We ran HSE06 on near-interfacial O_i defect in an a-SiO2/a-InGaZnO4 stack (1.1 Å from interface 2 in a-InGaZnO4, bonded to 3 In for q = +2 and to 1 Ga + 2 Zn for q = -2) (remark: one site in one model; the defect moves or rebonds away from this site) and found that its net spin moment of the cell at charge +1 is 1 Bohr magnetons, its nearest-neighbor distance of the O atom, to In, charge state +1 is 2.098 Å, its IAO charge of the O atom, charge state +1 is -0.86 e and its largest atomic Hirshfeld spin population, on O, charge state +1 is 0.54 Bohr magnetons.
We ran HSE06 on a Si dangling bond (backed by three Si, a centre of the Pb family) near the interface of SiO2 on Si(111) (model 2) (1.1 Å into the Si from interface 2) (remark: one site in one model) and found that its net spin moment of the cell at charge +1 is 0.00 Bohr magnetons, its shortest bond distance from the Si atom, to a neighboring Si, charge state +1 is 2.308 Å and its IAO charge of the Si atom, charge state +1 is 0.27 e.
When a regular C-C bond with added 2 F near the interface of SiO2 on the polar faces of 4H-SiC (model 4) (1.1 Å into the 4H-SiC from interface 1, the Si face, (0001), of 4H-SiC against SiO2) is calculated with HSE06 (remark: one site in one model; the defect moves or rebonds away from this site), the net spin moment of the cell at charge 0 is 0.00 Bohr magnetons.